Computed values

Calculations on rocksalt BaO with r2SCAN+rVV10 yield a density of 6.06 g cm⁻³, an energy relative to competing phases of -513 meV/atom and an energy of cohesion of 5.37 eV atom⁻¹. Measurements on it find a density of 6.09 g/cm³ (halite, calculated from molar volume) and a cohesive energy of 5.15 eV per atom (from formation heats).
Calculations on Ta5Ge2As (I4/mcm) with r²SCAN yield a density of 14.19 g cm⁻³, an energy relative to competing phases of 79 meV/atom, an energy of cohesion of 6.68 eV atom⁻¹ and a density of states at the Fermi energy of 0.46 per eV per atom.